[r2SCAN+rVV10] a free-standing (111) film of 10 cation layers cut from polar orthorhombic (Pca21) ZrO2, polar axis c, with 4 H2O taken up on each face and 1 × (H⁺ taken off on the positive face and H⁺ added on the negative face) per 46 Å² cell (remark: not checked against measurements): polar displacement ratio u_mid/u_bulk (mid-film component along u_bulk) = 103 %, size of the in-plane polar shift between the cation and anion sublattices in the middle of the film = 0.237 Å, polar shift of the cation sublattice against the anion sublattice at the slab center, toward the positive face = 0.181 Å
[r2SCAN+rVV10] a free-standing (101) film of 8 cation layers cut from polar orthorhombic (Pca21) Hf0.5Zr0.5O2, polar axis c, Hf and Zr in alternate planes, with 2 H2O taken up on each face and 1 × (H⁺ taken off on the positive face and H⁺ added on the negative face) per 37 Å² cell (remark: not checked against measurements): polar displacement ratio u_mid/u_bulk (mid-film component along u_bulk) = 106 %, size of the in-plane polar shift between the cation and anion sublattices in the middle of the film = 0.212 Å, polar shift of the cation sublattice against the anion sublattice at the slab center, toward the positive face = 0.222 Å
[r2SCAN+rVV10] unsupported 5-cation-layer (111) slab cleaved from ferroelectric o-HfO2 (Pca21), polar axis c, with 1 × (F⁻ added on the positive face and O replaced by F on the negative face) per 45 Å² cell (remark: not checked against measurements): polar displacement ratio u_mid/u_bulk (mid-film component along u_bulk) = 102 %, size of the in-plane polar shift between the cation and anion sublattices in the middle of the film = 0.232 Å, polar shift of the cation sublattice against the anion sublattice at the slab center, toward the positive face = 0.180 Å
[r2SCAN+rVV10] isolated GaN(11-20) slab of 11 cation planes built from the P6_3mc wurtzite phase, bare (remark: not checked against measurements): polar displacement ratio u_mid/u_bulk (mid-film component along u_bulk) = 100 %, size of the in-plane polar shift between the cation and anion sublattices in the middle of the film = 0.641 Å, out-of-plane cation–anion polar displacement magnitude δ⊥ at the film center = 0.000 Å